Calculated properties

[r2SCAN] amorphous mixed oxide of indium, gallium and zinc in the atomic proportions 1:3:2, Zn atom (neighbours O at 1.98, 1.99, 2.01 and 2.18 Å; nearest metal Ga at 2.88 Å), quenched sample no. 8, free of defects (remark: not checked against measurements; a learned potential made the glass): initial-state contribution to the Zn 1s binding energy shift from the average over Zn atoms in the defect-free film = 0.26 eV
[r2SCAN] amorphous gallium zinc oxide with an atomic Ga:Zn ratio of 5:1, Ga atom (neighbours O at 1.84, 1.84 and 1.86 Å; nearest metal Ga at 2.70 Å; 1.93 Å from the defect) with the most spin in its sphere at an O vacancy holding one H (charge 0; as H on metal; the missing O was bonded to 3 Ga and 1 Zn; nearest metals Ga at 1.6 Å, Ga at 1.9 Å, Ga at 2.0 Å, Zn at 2.6 Å and Ga at 3.5 Å) (remark: a learned potential made the glass; this form is never the stable one in HSE06): local s spin magnetization inside the PAW sphere = 0.105 electrons, spin-up minus spin-down p occupancy of the atom's PAW sphere = 0.113 electrons, atomic d spin population ρ_d within the PAW radius = 0.014 electrons